Calculated properties

When HCl adsorbed on the (010) surface of NiSi with mixed Ni/Si termination (lattice parameters b < a < c) is calculated with optB88-vdW//rev-vdW-DF2 (remark: the same calculation in rev-vdW-DF2 missed its lab check), the adsorption energy E_ads (negative = bound) is -0.26 eV.
When gaseous BH(CO) (name: carbonylhydridoboron) is calculated with ωB97X-D3(BJ), the distance between B and H is 1.170 Å, the distance between B and C is 1.395 Å and the ∠C–B–H is 180 °.
When gaseous AlHEt (name: ethylhydridoaluminium) is calculated with r²SCAN-D4//ωB97X-D3(BJ) (remark: not checked against measurements), the vertical ionization energy is 7.40 eV, the vertical EA is 0.52 eV, the EA_adiab is 0.85 eV and the first VDE of the corresponding monoanion is 1.08 eV.
We ran DFT-PBEsol on a SrTiO3/BaTiO3 superlattice (perovskite structure, (110) orientation) (3 and 1 cation planes in turn, stress-free, space group Pm, pseudocubic axes a ≤ b) (remark: the same calculation in PBEsol on the r2SCAN+rVV10 structure missed its lab check; its symmetry isn't settled) and found that its electronic dielectric constant along a is 6.12, its bb component of the electronic dielectric tensor is 6.12 and its optical dielectric constant along the c axis is 6.21.
We ran r²SCAN+rVV10 on the fluorinated MgO(111) surface (13.1 bridging F/nm²) after substitution of 2.2 O/nm² with 2 F per O (0.92 nm² slab cell) (remark: a rebuilt layer, which a real surface needn't reach) and found that its mean Bader charge of lifted surface Mg bonded to 1 F from the added atoms, before modification is 1.76 e, its average Bader atomic charge after the modification, for lifted surface Mg bonded to 1 of the added F is 1.79 e, its mean length of the intact back bonds to F before the modification (lifted surface Mg bonded to 1 F of the added atoms) is 1.964 Å and its mean length of the intact back bonds to F after the modification (lifted surface Mg bonded to 1 F of the added atoms) is 1.896 Å.
We ran DFT (LDA) on AlN (wurtzite), Ga content 16.7% and Lu content 16.7% of cation sites (relaxed lattice parameters and positions (zero stress), one Al32Ga8Lu8N48 SQS, no configurational averaging) (remark: the same calculation in r2SCAN+rVV10 missed its lab check) and found that its electromechanical coupling coefficient k_t² is 10.3 %.
When BuPO3H2 adsorbed on Ru(0001), with a quarter layer of O in hcp hollows (2×2) (molecular adsorption, coverage 0.57 nm⁻²) is calculated with r²SCAN+rVV10, the net QTAIM charge of the adsorbate is 0.07 e and the Δφ upon adsorption is -0.52 eV.
When Ruddlesden-Popper-type Sr3Zr2O7 ((001) film at 0% biaxial strain, space group Cmc21) is calculated with DFT (LDA) (remark: not checked against measurements), the elastic strain energy relative to the stress-free state is 0.2 meV per formula unit and the mean in-plane stress σ∥ (tension positive) is 0.0 GPa.